r²SCAN run on ZnO, +0.8% isotropic strain within the (11-20) plane finished: strain energy E_s = 1.113 meV per atom, average in-plane stress (tensile positive) = 1.550 GPa
rVV10 run on monoclinic Sn2PtS3Se3 [No. 8], +2% (001) biaxial strain, out-of-plane dimension fixed finished: strain energy E_s = 8.934 meV per atom, average in-plane stress (tensile positive) = 2.890 GPa
r²SCAN run on chalcopyrite ZnGeP2 [I-42d], -0.5% biaxial strain in the (110) plane finished: strain energy E_s = 0.586 meV per atom, average in-plane stress (tensile positive) = -0.951 GPa
r²SCAN run on rhombohedral Ga7P3As3Sb [No. 160], +2.4% uniaxial strain parallel to [0001] finished: strain energy E_s = 5.774 meV per atom, uniaxial stress (tension positive) = 3.387 GPa
HSE06 run on cubic Au3Cu [No. 221], [110]–[001] shear strain: +1.2% finished: strain energy E_s = 0.103 meV per atom, shear stress component = 0.311 GPa
LDA run on tetragonal Cd2GeSe4 [No. 121], +2.4% (001) biaxial strain, out-of-plane dimension fixed finished: strain energy E_s = 5.557 meV per atom, average in-plane stress (tensile positive) = 1.460 GPa
revTPSS run on AlN, -0.75% isotropic strain within the (11-20) plane finished: strain energy E_s = 1.501 meV per atom, average in-plane stress (tensile positive) = -2.973 GPa
PET-OMat-S (machine-learned potential) run on Rh3Cu6InSn2 [C2/m], +4.5% shear strain between [010] and [100] finished: strain energy E_s = 5.023 meV per atom, shear stress component = 2.474 GPa